Calculated properties

We ran r2SCAN+U on cubic CeCu₃Cr₄O₁₂ [Im3̄] and found that its distance between the nearest copper and oxygen atoms is 1.90 Å, its distance between the nearest chromium and oxygen atoms is 1.95 Å and its distance between the nearest cerium and oxygen atoms is 2.54 Å.

We ran r²SCAN on orthorhombic Ti₂Ta₃B₆ [Cmmm] and found that its B–B nearest-neighbor distance is 1.81 Å, its distance between the nearest tantalum and boron atoms is 2.36 Å and its distance between the nearest titanium and boron atoms is 2.37 Å.

When tetragonal ScAu₂Al₂ [P4/nmm] is calculated with r²SCAN, the distance between the nearest gold and aluminum atoms is 2.41 Å and the distance between the nearest scandium and gold atoms is 3.19 Å.

We ran r2SCAN+U on monoclinic KCd₂MoF₈ [P2/m] and found that its distance between the nearest molybdenum and fluorine atoms is 2.06 Å, its distance between the nearest cadmium and fluorine atoms is 2.21 Å and its distance between the nearest potassium and fluorine atoms is 2.46 Å.

When Mn₃Fe₂Ge₃O₁₂ garnet is calculated with r2SCAN+U, the distance between the nearest germanium and oxygen atoms is 1.76 Å, the distance between the nearest iron and oxygen atoms is 2.01 Å and the distance between the nearest manganese and oxygen atoms is 2.31 Å.

When tetragonal MnRu₂Ir₅ [I4/mmm] is calculated with r²SCAN, the distance between the nearest ruthenium and iridium atoms is 2.67 Å and the distance between the nearest manganese and iridium atoms is 2.69 Å.

We ran r²SCAN on monoclinic Ru₂Si [C2/m] and found that its distance between the nearest ruthenium and silicon atoms is 2.40 Å.

We ran r²SCAN on monoclinic KNa₃Rh₂O₆ [C2/m] and found that its distance between the nearest rhodium and oxygen atoms is 2.00 Å, its distance between the nearest sodium and oxygen atoms is 2.23 Å and its distance between the nearest potassium and oxygen atoms is 2.49 Å.